DFT (r2SCAN) run on G-phase MnAl12, dilute Sn solute (remark: it replaces Al) finished: heat of solution at saturation = 0.78 eV, change of volume = 9.8 Å³ per solute atom